Calculated properties

F-Ge(100) surface (2×1, 1 F on each dimer atom), etch step F2(g) → F (on a further Ge and a further Ge) + F (on the site's neighbour Ge), with the surface's Ge-Ge parted (the first reaction of F2 near the Ge-Ge back bond of (*Ge)2(*GeF)GeF), periodic slab with a lateral area of 1.28 nm²; HSE06-D3(BJ)//r2SCAN+rVV10 (remark: not checked against measurements); initial-state adsorption energy Ead (negative for binding) -0.03 eV; E(product) − E(separated reactants) -4.39 eV
α-quartz SiO₂ (101̄0) slab, vicinal silanol coverage 7.6 nm⁻², etch step (*O)3SiF + HCl(g) → (*O)2SiClF + *OH (HCl breaking the Si-O back bond), periodic slab with a lateral area of 1.31 nm²; HSE06-D3(BJ)//r2SCAN+rVV10 with a CCSD(T) cluster correction (remark: not checked against measurements); initial-state adsorption energy Ead (negative for binding) -0.49 eV; E(product) − E(separated reactants) 0.33 eV
hydroxylated m-HfO₂(1̄11) slab carrying 2.3 terminal OH and 2.3 bridging OH groups per square nanometre, reaction O-H* + BH3 → O-BH2* + H2 (first ligand exchange), periodic cell with a 1.31 nm² cross section; r2SCAN+rVV10 (remark: not checked against measurements); reactant Ead (negative for exothermic adsorption) -2.03 eV
bare wurtzite ZnO(10-10), ligand transfer O* + PF5 → O-PF4* + F*, which hands F to a top Zn atom (originally bonded to 3 O), 1.34 nm² cell; RPBE//r2SCAN+rVV10 (remark: not checked against measurements); binding energy of the reactant on the surface before reaction (negative if bound) -0.61 eV; E(product) − E(separated reactants) -0.85 eV
H-terminated Si(111) (one H per surface Si atom), etch step (*Si)GeBr3 + Br2(g) → *SiBr + GeBr4(g) (Br2 breaking the last Ge-Si back bond), periodic slab with a lateral area of 1.15 nm²; RPBE//r2SCAN+rVV10 (remark: not checked against measurements); initial-state adsorption energy Ead (negative for binding) 0.14 eV; ΔE (separated reactants → separated products) -2.20 eV
a-Si₃N₄ (4.3 F nm⁻², 4.3 NH nm⁻²), etch step (*N)2SiF2 + H(g) → (*N)SiHF2 + *N• (H• breaking the Si-N back bond, from the Si side; once the site has reacted with 1 HF), reactant geometry around one Si of the site: r(Si-F) = 1.58, 1.58 Å, r(Si-N) = 1.72, 1.74 Å, the 1.74 Å bond dissociates, in-plane cell area 1.16 nm²; rev-vdW-DF2//r2SCAN+rVV10 (remark: not checked against measurements; one patch of a glass that a learned potential made; one site of one small amorphous model; the surface is metastable, as it has a lower form); initial-state adsorption energy Ead (negative for binding) -0.11 eV
2×1 dimer-reconstructed diamond(100) surface, one H per dimer atom, etch step (*C)CH3 + H(g) → *C• + CH4(g) (H• breaking the last C-C back bond; once the site has reacted with 2 H2), lateral cell area of 1.01 nm²; r2SCAN+rVV10 (remark: not checked against measurements); binding energy of the reactant on the surface before reaction (negative if bound) -0.10 eV; ΔE_rxn (separated reactants → separated products) -4.00 eV; energy of reaction from the isolated reactants to the adsorbed products, without desorption -4.15 eV; product desorption energy 0.15 eV
clean InAs (110), reaction H2S(g) → SH* + H* (dissociative adsorption; SH goes to the In atom and H to the As atom) at two bonded surface atoms (bare In and bare As), 1.57 nm² slab cell; HSE06-D3(BJ)//r2SCAN+rVV10 (remark: not checked against measurements); pre-reaction adsorption energy, negative when bound -0.88 eV; energy of the product relative to the separated reactants -0.92 eV
pristine GaN(101̄0) surface with −1.5% strain applied in the surface plane, reaction NH3(g) → NH2* + H* (dissociative adsorption; NH2 goes to the Ga atom and H to the N atom) at two bonded surface atoms (bare Ga and bare N), 1.28 nm² slab cell; r2SCAN+rVV10 (remark: not checked against measurements); pre-reaction adsorption energy, negative when bound -1.71 eV; reaction energy relative to the separated reactants, product at the best site found -2.17 eV
uncovered In₀.₅Ga₀.₅As (110) crystal face, etch step *GaCl + HCl(g) → *GaCl-Cl + H (on 1 As), where Cl is shared with In (HCl splitting its H-Cl bond; once the site has reacted with 1 HCl), periodic slab with a lateral area of 1.46 nm²; r2SCAN+rVV10 (remark: not checked against measurements; the alloy is an ordered stand-in); initial-state adsorption energy Ead (negative for binding) -0.81 eV; E(product) − E(separated reactants) -0.41 eV
bare Si0.5Ge0.5(100), with buckled dimers (p(2×2)), etch step NF3(g) → F (on 1 Si) + NF2 (on 1 Ge) (NF3 breaking its N-F bond), 1.22 nm² cell; r2SCAN+rVV10 (remark: not checked against measurements; one random arrangement of the alloy); initial-state adsorption energy Ead (negative for binding) -0.28 eV; E(product) − E(separated reactants) -4.12 eV
clean GaAs(001)-β2(2×4), reaction PH2C(CH3)3(g) → PHC(CH3)3* + H* (dissociative adsorption) at the two atoms of one dimer (bare As and bare As), dimer of the uppermost layer, lateral cell area of 2.55 nm²; rev-vdW-DF2//r2SCAN+rVV10 (remark: not checked against measurements; the adsorbed state is at another site); pre-reaction adsorption energy, negative when bound -1.14 eV
otherwise clean InP(001)-(2×4) with mixed dimers, reaction AsH2C(CH3)3(g) + Cl* → AsHC(CH3)3* + HCl(g) (exchange with a surface group; the molecule's H atom bonds to the surface group's Cl atom, and the rest of the molecule stays on the surface) at a surface In atom, adsorbate on an adjacent P: H, cell area: 2.77 nm²; HSE06-D3(BJ)//r2SCAN+rVV10 (remark: not checked against measurements); reactant Ead (negative for exothermic adsorption) -1.14 eV; ΔE_rxn (separated reactants → separated products) 0.78 eV; E(adsorbed products before desorption) − E(separated reactants) 0.55 eV; desorption energy of the gas-phase product 0.23 eV
bare AlN(101̄0), reaction CBr4(g) → CBr3* + Br* (dissociative adsorption; CBr3 goes to the Al atom and Br to the N atom) at two bonded surface atoms (bare Al and bare N), periodic cell with a 1.23 nm² cross section; rev-vdW-DF2//r2SCAN+rVV10 (remark: not checked against measurements); reactant Ead (negative for exothermic adsorption) -1.31 eV
fluorinated α-Al2O3(0001), with 10.2 F per nm², ligand transfer F* + GaCl3 → Cl* + GaFCl2, which hands Cl to a top Al atom (originally bonded to 2 O and 2 F), 1.37 nm² cell; r2SCAN+rVV10 (remark: not checked against measurements; the starting site has a lower form); binding energy of the reactant on the surface before reaction (negative if bound) -1.16 eV; ΔE_rxn (separated reactants → separated products) 0.55 eV; energy of reaction from the isolated reactants to the adsorbed products, without desorption -0.92 eV; product desorption energy 1.47 eV
bare Nb(110), etch step CHF3(g) → CHF (on 4 Nb) + 2 F (each on 3 Nb) (CHF3 breaking its C-F bond), 1.23 nm² cell; r2SCAN+rVV10 (remark: not checked against measurements); binding energy of the reactant on the surface before reaction (negative if bound) -0.21 eV; E(product) − E(separated reactants) -5.40 eV
otherwise bare GaN(101̄0), reaction NH3(g) + CH3* → NH2* + CH4(g) (exchange with a surface group; the molecule's H atom bonds to the surface group's C atom, and the rest of the molecule stays on the surface) at a surface Sc atom next to N, neighbouring N capped by H, 1.32 nm² simulation cell; rev-vdW-DF2//r2SCAN+rVV10 (remark: not checked against measurements); pre-reaction adsorption energy, negative when bound -1.59 eV; ΔE_rxn from the separated reactants to the separated products -1.97 eV; energy of reaction from isolated reactants to adsorbed products, before any product desorbs -2.24 eV; desorption energy of the gaseous product 0.27 eV
(112̄0) surface of 4H-SiC with H adsorbed on the remaining sites, reaction CH3Cl(g) → CH3* + Cl* (dissociative adsorption; CH3 goes to the C atom and Cl to the Si atom) at two bonded surface atoms (bare Si and bare C), periodic cell with a 1.07 nm² cross section; HSE06-D3(BJ)//r2SCAN+rVV10 (remark: not checked against measurements); reactant Ead (negative for exothermic adsorption) -0.78 eV; energy of reaction from isolated reactants to product -3.75 eV
bare AlAs(110), reaction Si2H6(g) → SiH3* + SiH3* (dissociative adsorption; SiH3 goes to the Al atom and SiH3 to the As atom) at two bonded surface atoms (bare Al and bare As), periodic cell with a 1.36 nm² cross section; rev-vdW-DF2//r2SCAN+rVV10 (remark: not checked against measurements); reactant Ead (negative for exothermic adsorption) -0.72 eV; energy of reaction from isolated reactants to product -0.93 eV
adsorbate-free Ir(111), reaction MoCl5 → MoCl4* + Cl* (dissociative adsorption), 1.02 nm² slab cell; r2SCAN+rVV10 (remark: not checked against measurements); pre-reaction adsorption energy, negative when bound -4.16 eV; energy of the product relative to the separated reactants -4.40 eV; reaction energy relative to the separated reactants, product at the best site found -4.46 eV
uncovered GaSb (110) crystal face, etch step CH3Cl(g) → CH3 (on 1 Sb) + Cl (on 1 Ga) (CH3Cl breaking its C-Cl bond), periodic slab with a lateral area of 1.58 nm²; RPBE//r2SCAN+rVV10 (remark: not checked against measurements); initial-state adsorption energy Ead (negative for binding) 0.10 eV; E(product) − E(separated reactants) -0.72 eV
clean anatase TiO₂(001), etch step NF3(g) → 2 F (each on 1 Ti) + NF (on 1 O), with the surface's Ti-O and Ti-O parted (NF3 breaking its N-F bond), lateral cell area of 1.28 nm²; rev-vdW-DF2//r2SCAN+rVV10 (remark: not checked against measurements; the surface is metastable, as it has a lower form); binding energy of the reactant on the surface before reaction (negative if bound) -0.23 eV; E(product) − E(separated reactants) -4.66 eV
LiF(100), ligand transfer F* + SiBr(CH3)3 → Br* + SiF(CH3)3, which hands Br to a top Li atom (originally bonded to 5 F), lateral cell area of 1.18 nm²; HSE06-D3(BJ)//r2SCAN+rVV10 (remark: not checked against measurements); binding energy of the reactant on the surface before reaction (negative if bound) -0.59 eV; energy of reaction from the isolated reactants to the adsorbed products, without desorption -0.04 eV; energy of the separated products relative to the separated reactants, in the most stable surface configuration found -0.24 eV
monolayer WSe2, etch step O3(g) → O (on 1 Se) + O2 (near the surface, with no covalent bond to it) (O3 breaking its O-O bond), 1.51 nm² cell; HSE06-D3(BJ)//r2SCAN+rVV10 (remark: not checked against measurements; its electronic state is in doubt); binding energy of the reactant on the surface before reaction (negative if bound) -0.18 eV; E(product) − E(separated reactants) -1.50 eV